Relaxed structures from a DFT study of an ordered monolayer of the phosphonic acid C8H19O3P (R-PO(OH)2 → RPO3H* + H*, R = octyl, H* on a surface anion) on bare tetragonal SrTiO3(001), SrO-ended

They can include metastable forms, forms that only their symmetry keeps from distorting, and reference structures, such as a clean host or a free molecule. Many lattices were held, and may come from another functional. Learned potentials proposed many of the starting structures, and made any amorphous part.

A slab (16 C, 38 H, 48 O, 2 P, 18 Sr and 12 Ti atoms), relaxed in rev-vdW-DF2 with the first 30 atoms held:
134
Lattice="-5.5023 11.0046 0 -5.5023 -5.5023 0 0 0 42" pbc="T T F"
O -5.509 0.001 1
O -0.007 0.001 1
O -8.251 2.752 1
O -2.748 2.752 1
O -5.509 5.503 1
O -8.251 8.255 1
Sr -5.506 -2.748 1.193
Sr -8.254 0.002 1.193
Sr -2.751 0.002 1.193
Sr -5.506 2.754 1.193
Sr -8.254 5.505 1.193
Sr -5.506 8.256 1.193
O -4.192 -4.062 2.95
Ti -2.753 -2.749 2.918
Ti -5.504 0.002 2.918
Ti -0.002 0.002 2.918
O -4.192 1.441 2.95
Ti -8.255 2.753 2.918
Ti -2.753 2.753 2.918
Ti -5.504 5.505 2.918
O -4.192 6.943 2.95
O -6.817 -1.438 2.958
O -4.065 -1.311 2.951
O -6.943 1.313 2.957
O -1.441 1.313 2.957
O -6.817 4.064 2.958
O -9.568 4.192 2.951
O -4.065 4.192 2.951
O -6.943 6.816 2.957
O -6.817 9.567 2.958
O -5.581 -0.049 4.905
O -2.842 2.941 4.922
O -10.813 5.416 4.924
O -8.297 8.18 4.908
Sr -5.433 -2.68 4.954
Sr -2.819 -0.067 4.962
Sr -8.19 0.008 5.01
Sr -5.518 2.732 4.97
O -8.287 2.81 5.028
O -5.457 5.48 5.024
Sr -8.242 5.571 5.011
Sr -5.525 8.245 4.973
O -1.387 1.367 6.469
O -4.23 1.463 6.685
O -6.786 9.535 6.704
O -4.129 -1.379 6.804
Ti -0.036 0.071 6.812
Ti -2.686 2.702 6.81
O -6.949 1.307 6.941
Ti -8.24 2.787 6.933
Ti -5.467 5.53 6.926
Ti -2.702 -2.657 7.012
Ti -5.411 0.038 7.011
O -6.799 4.075 7.047
O -6.945 6.813 6.954
O -4.188 6.965 7.034
O -4.207 -4.11 7.098
O -6.861 -1.472 7.111
O -9.552 4.18 7.218
O -4.079 4.214 7.187
O -0.626 0.006 8.698
O -2.823 2.115 8.703
Sr -5.308 -2.589 8.946
O -2.702 -2.566 8.88
Sr -8.095 -0.006 8.883
O -5.317 0.056 8.877
Sr -5.365 2.669 8.85
Sr -8.24 5.655 8.9
Sr -5.6 8.434 8.925
O -7.959 2.515 9.113
O -5.722 5.821 9.143
H -5.545 -5.095 9.401
H -2.346 2.688 9.367
Sr -2.802 -0.031 9.931
H -8.409 2.989 9.854
H -5.251 5.333 9.86
O -7.162 -1.928 10.507
O -4.623 -4.488 10.568
O -4.103 4.101 10.563
O -9.493 4.112 10.708
O -0.865 -0.752 11.33
P -2.97 3.37 11.361
P -10.402 5.191 11.377
O -3.29 1.9 11.604
H -6.823 0.177 11.793
H -8.526 0.692 11.78
H -7.693 2.916 12.155
H -6.009 2.373 12.347
H -3.534 -2.931 12.37
C -7.73 0.263 12.423
H -5.4 4.808 12.527
H -7.075 5.312 12.458
H -4.756 7.34 12.725
H -6.473 7.801 12.743
C -6.947 2.58 12.902
C -2.651 4.354 12.855
H -5.872 -3.795 12.989
H -5.044 -1.147 13.075
C -9.963 5.544 13.097
C -6.277 5.009 13.166
H -8.874 5.464 13.23
C -3.903 -2.971 13.412
H -7.353 -1.639 13.433
H -2.649 -0.396 13.381
C -5.638 7.461 13.377
C -4.959 -4.071 13.549
C -7.439 1.274 13.53
H -3.552 4.376 13.487
H -10.425 4.745 13.697
C -4.407 -1.596 13.863
C -6.697 3.723 13.879
H -8.535 7.755 14.035
H -4.371 1.243 14.102
H -8.351 1.459 14.129
C -5.975 6.166 14.112
H -5.416 8.275 14.085
H -6.68 0.87 14.223
C -3.29 -0.624 14.253
H -7.611 3.91 14.476
H -5.257 -4.129 14.61
H -2.062 1.896 14.595
H -5.915 3.43 14.606
H -5.07 -1.732 14.742
H -5.138 5.882 14.779
H -6.843 6.332 14.778
C -3.811 0.677 14.868
H -2.634 -1.13 14.989
C -2.7 1.564 15.429
H -3.869 3.404 15.571
H -4.527 0.432 15.678
H -2.051 0.959 16.091
C -3.219 2.776 16.202
H -2.395 3.412 16.564
H -3.815 2.464 17.076

A slab (16 C, 38 H, 48 O, 2 P, 18 Sr and 12 Ti atoms), relaxed in rev-vdW-DF2 with the first 30 atoms held:
134
Lattice="-5.5023 11.0046 0 -5.5023 -5.5023 0 0 0 42" pbc="T T F"
O -5.509 0.001 1
O -0.007 0.001 1
O -8.251 2.752 1
O -2.748 2.752 1
O -5.509 5.503 1
O -8.251 8.255 1
Sr -5.506 -2.748 1.193
Sr -8.254 0.002 1.193
Sr -2.751 0.002 1.193
Sr -5.506 2.754 1.193
Sr -8.254 5.505 1.193
Sr -5.506 8.256 1.193
O -4.192 -4.062 2.95
Ti -2.753 -2.749 2.918
Ti -5.504 0.002 2.918
Ti -0.002 0.002 2.918
O -4.192 1.441 2.95
Ti -8.255 2.753 2.918
Ti -2.753 2.753 2.918
Ti -5.504 5.505 2.918
O -4.192 6.943 2.95
O -6.817 -1.438 2.958
O -4.065 -1.311 2.951
O -6.943 1.313 2.957
O -1.441 1.313 2.957
O -6.817 4.064 2.958
O -9.568 4.192 2.951
O -4.065 4.192 2.951
O -6.943 6.816 2.957
O -6.817 9.567 2.958
O -5.56 -5.383 4.889
O -8.137 2.691 4.892
Sr -5.483 -2.811 5.004
O -2.829 -2.802 4.957
O -5.503 0.039 5.003
Sr -2.706 0.012 4.979
Sr -8.248 0.052 4.983
O -2.732 2.742 4.999
Sr -5.565 2.784 5.003
O -5.556 5.435 4.958
Sr -8.262 5.491 4.95
Sr -5.475 8.277 4.974
O -9.6 4.159 6.549
O -1.486 -1.317 6.751
O -4.067 6.771 6.751
Ti -5.474 0.013 6.888
Ti -2.748 2.791 6.886
Ti -5.506 5.565 6.874
O -6.876 6.884 6.859
Ti -8.205 8.236 6.861
O -4.168 -1.423 6.972
O -6.915 -1.309 6.987
O -4.063 1.341 7.019
Ti -8.329 2.807 6.987
O -4.181 4.086 6.956
Ti -5.466 10.925 6.98
O -6.806 1.397 7.121
O -1.365 1.444 7.104
O -6.886 4.169 7.101
O -9.602 6.878 7.086
O -8.723 2.806 8.72
O -5.41 10.544 8.718
Sr -5.51 -2.731 8.784
Sr -2.605 -0.084 8.829
Sr -5.473 2.787 8.788
Sr -8.28 0.208 8.912
Sr -8.396 5.426 8.987
O -5.234 -0.203 9.103
O -2.928 3.077 9.102
O -5.327 5.789 9.075
O -7.956 8.375 9.071
H -3.032 -2.952 9.805
H -2.485 2.559 9.82
H -5.753 5.243 9.78
H -5.651 0.276 9.862
Sr -5.336 8.418 10.023
O -1.332 1.32 10.437
O -6.935 3.99 10.476
O -4.32 -4.015 10.63
O -6.736 1.482 10.621
P -5.601 -4.62 11.31
P -7.376 2.736 11.319
O -8.876 2.562 11.52
O -5.514 10.388 11.542
H -2.418 -0.597 11.834
H -3.951 -1.5 11.855
H -7.879 7.773 12.04
H -6.178 -1.759 12.14
H -4.364 0.972 12.13
H -7.374 5.548 12.087
H -2.148 2.777 12.278
C -3.267 -0.89 12.476
C -6.701 -2.489 12.791
H -5.494 3.126 12.757
C -5.88 -3.778 12.909
C -6.576 2.991 12.939
H -5.831 5.725 12.93
H -6.391 8.299 12.883
C -3.993 0.359 12.969
C -7.449 8.012 13.033
H -7.693 -0.03 13.093
C -6.915 5.554 13.089
H -4.904 -3.591 13.384
H -6.688 2.061 13.521
C -2.714 -1.783 13.593
H -4.866 0.1 13.589
H -3.328 0.993 13.581
H -0.907 0.998 13.552
C -7.143 4.185 13.732
H -3.496 4.426 13.658
H -8.228 4.036 13.865
C -2.511 4.843 13.946
C -7.521 6.725 13.86
H -3.666 7.277 14.025
C -7.022 -1.812 14.124
H -8.58 6.491 14.082
H -3.552 -2.13 14.228
H -2.058 -1.186 14.254
H -6.091 -1.444 14.595
H -6.695 4.178 14.744
H -1.94 2.944 14.826
H -7.022 6.858 14.838
H -4.78 9.374 14.899
H -4.758 6.275 14.983
C -3.776 6.784 15.01
C -8.18 0.229 15.18
H -7.215 0.732 15.393
C -4.868 8.912 15.897
H -5.876 8.474 15.967
C -9.29 2.346 16.108
H -8.297 2.832 16.144
H -2.893 5.105 16.067
H -10.303 4.213 16.648
H -3.926 7.365 17.093

A slab (16 C, 38 H, 48 O, 2 P, 18 Sr and 12 Ti atoms), relaxed in rev-vdW-DF2 with the first 30 atoms held:
134
Lattice="-5.5023 11.0046 0 -5.5023 -5.5023 0 0 0 42" pbc="T T F"
O -5.509 0.001 1
O -0.007 0.001 1
O -8.251 2.752 1
O -2.748 2.752 1
O -5.509 5.503 1
O -8.251 8.255 1
Sr -5.506 -2.748 1.193
Sr -8.254 0.002 1.193
Sr -2.751 0.002 1.193
Sr -5.506 2.754 1.193
Sr -8.254 5.505 1.193
Sr -5.506 8.256 1.193
O -4.192 -4.062 2.95
Ti -2.753 -2.749 2.918
Ti -5.504 0.002 2.918
Ti -0.002 0.002 2.918
O -4.192 1.441 2.95
Ti -8.255 2.753 2.918
Ti -2.753 2.753 2.918
Ti -5.504 5.505 2.918
O -4.192 6.943 2.95
O -6.817 -1.438 2.958
O -4.065 -1.311 2.951
O -6.943 1.313 2.957
O -1.441 1.313 2.957
O -6.817 4.064 2.958
O -9.568 4.192 2.951
O -4.065 4.192 2.951
O -6.943 6.816 2.957
O -6.817 9.567 2.958
O -2.767 -2.692 4.889
O -5.506 0.01 4.93
O -5.403 5.478 4.924
Sr -5.453 -2.66 4.982
Sr -8.245 -0.003 4.979
Sr -2.788 -0.021 4.973
O -8.351 2.746 4.971
Sr -5.49 2.735 4.976
O -2.749 2.772 4.996
Sr -8.243 5.522 4.963
Sr -5.551 8.2 4.99
O -5.52 10.944 4.976
O -6.977 6.773 6.735
O -4.299 -4.004 6.833
O -6.75 3.959 6.821
Ti -5.494 -5.495 6.862
O -4.004 -1.218 6.925
O -7.024 1.275 6.894
Ti -2.693 2.739 6.883
Ti -8.259 2.789 6.851
Ti -8.246 8.255 6.921
O -6.754 -1.513 6.997
Ti -5.478 0.055 7.039
O -1.534 1.207 6.969
O -4.248 1.548 6.97
O -9.482 4.278 7.025
Ti -5.523 5.507 6.986
O -6.721 9.52 7.032
O -3.967 4.218 7.104
O -4.214 7.009 7.099
O -8.294 8.093 8.702
Sr -8.184 0.071 8.782
O -5.805 5.481 8.781
Sr -2.793 -0.105 8.94
O -5.537 0.077 8.896
Sr -5.436 2.897 8.882
Sr -5.338 -2.675 8.987
Sr -8.261 5.592 8.958
Sr -5.7 8.047 9.008
O -5.329 -5.251 9.089
O -2.524 2.496 9.14
O -7.969 2.926 9.099
H -0.241 -0.234 9.842
H -8.46 2.532 9.856
H -2.885 2.998 9.907
O -4.128 6.816 10.64
O -4.016 4.256 10.656
O -6.88 9.594 10.656
O -3.84 -1.98 10.99
O -7.505 7.145 11.065
P -2.4 -2.368 11.365
P -4.391 5.527 11.45
H -7.367 1.205 11.681
H -6.533 6.215 11.652
H -7.003 -0.531 11.779
O -5.873 5.449 11.97
H -4.614 0.182 12.189
H -5.116 1.891 12.153
C -7.348 0.34 12.372
H -2.72 2.598 12.505
H -5.261 10.178 12.57
H -2.144 0.93 12.651
C -4.966 1.019 12.824
H -5.725 -2.206 12.894
C -3.276 5.596 12.876
H -5.836 7.72 13.145
H -5.208 -3.859 13.248
C -2.184 -2.156 13.157
C -2.558 1.778 13.233
H -8.927 3.207 13.19
H -2.533 -1.146 13.432
H -3.35 4.655 13.447
C -6.311 0.645 13.45
H -3.6 6.417 13.536
H -2.885 -2.87 13.62
H -8.193 5.571 13.558
C -5.277 9.757 13.591
C -5.67 -2.963 13.692
C -6.263 8.59 13.675
C -3.897 1.378 13.851
C -9.376 3.801 14.011
H -6.186 -0.225 14.119
H -6.675 1.478 14.08
H -6.573 3.794 14.192
C -1.537 2.22 14.281
H -5.621 10.566 14.263
C -8.409 4.913 14.42
H -4.981 -2.579 14.462
H -3.743 0.523 14.538
H -4.267 2.208 14.484
H -5.833 6.069 14.743
H -6.327 8.288 14.735
H -1.932 3.104 14.818
H -9.477 3.106 14.869
H -1.439 1.426 15.046
C -7.103 4.351 14.988
H -8.896 5.548 15.187
H -4.356 4.184 15.579
C -6.163 5.41 15.561
H -7.347 3.615 15.779
C -4.943 4.816 16.266
H -6.722 6.049 16.27
H -4.272 5.601 16.648
H -5.243 4.184 17.118

A slab (16 C, 38 H, 48 O, 2 P, 18 Sr and 12 Ti atoms), relaxed in rev-vdW-DF2 with the first 30 atoms held:
134
Lattice="-5.5023 11.0046 0 -5.5023 -5.5023 0 0 0 42" pbc="T T F"
O -5.509 0.001 1
O -0.007 0.001 1
O -8.251 2.752 1
O -2.748 2.752 1
O -5.509 5.503 1
O -8.251 8.255 1
Sr -5.506 -2.748 1.193
Sr -8.254 0.002 1.193
Sr -2.751 0.002 1.193
Sr -5.506 2.754 1.193
Sr -8.254 5.505 1.193
Sr -5.506 8.256 1.193
O -4.192 -4.062 2.95
Ti -2.753 -2.749 2.918
Ti -5.504 0.002 2.918
Ti -0.002 0.002 2.918
O -4.192 1.441 2.95
Ti -8.255 2.753 2.918
Ti -2.753 2.753 2.918
Ti -5.504 5.505 2.918
O -4.192 6.943 2.95
O -6.817 -1.438 2.958
O -4.065 -1.311 2.951
O -6.943 1.313 2.957
O -1.441 1.313 2.957
O -6.817 4.064 2.958
O -9.568 4.192 2.951
O -4.065 4.192 2.951
O -6.943 6.816 2.957
O -6.817 9.567 2.958
O -2.79 -2.743 4.943
O -8.216 2.76 4.915
Sr -5.596 2.788 4.943
O -5.535 5.513 4.884
Sr -5.458 -2.763 5.013
Sr -2.755 -0.074 4.986
O -5.438 0.067 4.987
O -0.036 0.059 4.992
O -2.688 2.631 4.968
Sr -8.221 5.508 4.988
Sr -2.796 5.546 4.95
Sr -5.512 8.209 4.98
O -4.26 3.955 6.742
O -3.97 6.749 6.802
O -6.974 -1.234 6.853
Ti -5.534 0.01 6.869
Ti -2.798 2.756 6.851
O -9.783 3.999 6.893
Ti -5.49 5.51 6.916
O -6.746 7.015 6.923
Ti -5.497 10.97 6.872
O -4.254 -1.463 6.982
O -1.484 -1.249 6.951
O -6.708 1.515 6.996
Ti -8.286 2.765 6.998
O -7.022 4.268 6.953
O -9.519 6.73 6.998
O -1.247 1.462 7.147
Ti -8.262 8.204 7.056
O -3.982 1.263 7.152
O -5.328 5.493 8.716
Sr -2.726 -0.126 8.814
O -2.685 3.194 8.847
Sr -5.588 -2.742 8.921
O -2.758 -2.735 8.916
Sr -8.309 0.136 8.928
O -8.348 2.721 8.859
Sr -5.583 2.926 8.913
Sr -8.123 5.425 9.023
Sr -5.511 8.116 8.984
O -5.688 -0.187 9.118
O -10.77 5.231 9.147
H -3.096 2.57 9.492
H -5.213 0.304 9.831
H -0.221 0.151 9.915
O -3.953 1.512 10.509
O -1.455 1.298 10.678
O -6.588 4.267 10.824
O -6.018 6.763 11.071
O -4.127 5.045 11.212
H -3.961 -0.906 11.487
P -2.725 1.714 11.491
P -5.702 5.331 11.496
H -3.628 4.225 11.641
H -2.222 -1.255 11.693
H -4.645 -3.274 12.009
O -2.678 3.127 12.049
H -8.415 7.304 12.131
C -3.136 -0.929 12.229
H -6.131 2.224 12.647
H -10.83 5.304 12.62
C -3.787 -3.346 12.711
C -2.943 0.481 12.797
H -9.132 4.818 12.789
C -3.491 -1.964 13.289
C -5.896 5.182 13.29
C -9.988 5.259 13.34
H -3.826 0.778 13.389
H -5.95 8.349 13.376
H -6.5 -0.205 13.481
H -2.068 0.522 13.47
H -6.949 5.445 13.501
C -6.402 2.634 13.638
H -7.464 2.934 13.56
H -4.246 7.96 13.65
H -4.475 3.607 13.742
H -5.281 5.984 13.722
C -9.641 6.666 13.813
H -4.374 -1.611 13.853
H -2.663 -2.04 14.021
C -5.529 3.853 13.962
C -5.136 8.418 14.115
H -7.986 0.352 14.249
H -4.992 -3.939 14.393
H -6.939 -2.56 14.359
C -6.901 0.215 14.425
C -10.358 4.356 14.516
H -8.795 6.608 14.527
C -6.245 1.563 14.721
H -5.165 1.4 14.913
H -5.416 7.807 14.988
H -5.737 10.286 15.031
H -5.577 4.027 15.054
H -2.893 3.455 15.19
C -1.803 3.341 15.321
H -9.535 4.382 15.256
C -6.685 -0.786 15.564
H -5.596 -0.904 15.737
H -6.651 1.961 15.672
H -1.989 1.37 16.253
H -7.092 -0.361 16.502
C -1.527 2.351 16.452
H -5.947 -3.313 16.588
H -1.929 2.72 17.41
